Simulation summary

* orthorhombic EuAuGa in Pnma, #62: r2SCAN rigidity modulus 26.2 GPa, elastic modulus 69 GPa
* low-pressure Mg₃BN₃: diffusion Monte Carlo on cohesion (with LDA's fixed nodes, against r2SCAN) DMC correction to the cohesive energy -0.08 eV per atom
* TiV5 in C2/m, (001) surface: PBEsol surface energy σ 2.57 J/m2
* tetragonal ScV₂O₄ in I4₁/amd, #141: r2SCAN rigidity modulus 48 GPa, elastic modulus 134 GPa